Simulation summary

Q: What does HSE06 give for Sr2N2F (C2/c)?
A: The electronic density of states near the Fermi level (within about 0.2 eV) is 0.165 states/eV per atom.

Q: What does HSE06 give for VFeF$_{6}$ (R-3) (+2% biaxial (0001) strain at constant perpendicular cell length)?
A: The largest local spin magnetic moment μ$_{spin}$ is 4.265 μ_B.